crystal, system, functional, remark, result
F occupying the oxygen site in a-InGaZnO4, "parent site O, CN = 3: Ga (1.83 Å), Zn (1.93 Å), Zn (1.96 Å)", DD-PBE0, a learned potential made the glass; not checked against measurements; one site in one model, "reaction energy of filling the O vacancy (negative if favourable) (from ½F2, charge 0 when empty and +1 when filled, Fermi level at the conduction band minimum) -3.92 eV; reaction energy of filling the O vacancy (negative if favourable) (from ½F2, charge +2 when empty and +1 when filled, Fermi level at the conduction band minimum) -4.10 eV"
N on O's site in amorphous In-Zn oxide (In:Zn = 2:1), "at an O site originally bonded to In at 2.09 Å, In at 2.09 Å, In at 2.12 Å", DD-PBE0, "a learned potential made the glass; not checked against measurements, and a related check on crystals missed; one site in one model; includes a lasting rearrangement of the glass", "reaction energy of filling the O vacancy (negative if favourable) (from ½N2, charge 0 when empty and -1 when filled, Fermi level at the conduction band minimum) 1.50 eV; reaction energy of filling the O vacancy (negative if favourable) (from ½N2, charge +2 when empty and -1 when filled, Fermi level at the conduction band minimum) 2.06 eV"
F occupying the oxygen site in amorphous 1:2:1 In-Ga-Zn oxide, "on a fourfold-coordinated O site with Zn (1.93, 1.94, 2.01 Å) and Ga (2.02 Å) neighbors in the pristine host", DD-PBE0, a learned potential made the glass; not checked against measurements; one site in one model, "reaction energy of filling the O vacancy (negative if favourable) (from ½F2, charge 0 when empty and +1 when filled, Fermi level at the conduction band minimum) -4.32 eV; reaction energy of filling the O vacancy (negative if favourable) (from ½F2, charge +2 when empty and +1 when filled, Fermi level at the conduction band minimum) -4.91 eV"